Simulation summary

With r2SCAN, we obtain for NiSi(212)/Si(001) contact with Bi dopant atoms on interfacial Si sites (1.69×10¹⁴ per cm²) (remark: a lone dopant may differ; an idealized interface; this method failed its lab check) a change in electron barrier height upon doping of -0.18 eV. Calculations on the YScO3(100) [Pnma]/YNiSb(110) [F-43m] heterointerface with r2SCAN+rVV10 with HSE06 band edges yield a ΔEv (film relative to the substrate) of -3.88 eV and a ΔEc (film relative to the substrate) of 2.02 eV.